| compound | system | method | remark | Mo 3d5/2 core-level binding energy relative to EF (calibrated against one experimental peak) [eV] | Mo 3d5/2 relative binding energy (substrate line set to zero) [eV] |
|---|---|---|---|---|---|
| bare Mo(110) | surface Mo atom (bonded to 10 Mo, and to Cl and Ta of the adsorbate; level with the adsorbate-free surface's top heavy atom; one of 2 alike) beside intact adsorbed TaCl5, coverage 0.89 per nm² | RPBE ΔSCF on r²SCAN+rVV10 geometries | its lab check passed, but had no case like this; at best metastable, as a reacted form is lower | 227.53 | -0.36 |